ZnCd3Se4 (I-42m), -2.4% uniaxial strain along [110], other dimensions held / PBE+D3(BJ) / lowest ω<sub>opt</sub>(Γ) (< 0 if imaginary) 29.91 cm-1
TaNbO<sub>5</sub> (P2/m, #10), sheared by +1.5% between the [001] and [010] axes / r2SCAN / average nearest-neighbour interatomic distance 1.934 Å / shortest Nb nearest-neighbour distance 1.863 Å / longest Nb bond length in the first coordination shell 2.094 Å
indium(II) sulfide (Pm-3m, #221) / revPBE / DOS near E<sub>F</sub> (about ±0.2 eV) 0.246 states/eV per atom / average v<sub>F</sub> 10.78 10⁵ m/s
TiPtS2Se2 (P-3m1), +2% biaxial strain in the (0001) plane / r2SCAN+rVV10 (remark: doubtful) / DOS near E<sub>F</sub> (about ±0.2 eV) 0.271 states/eV per atom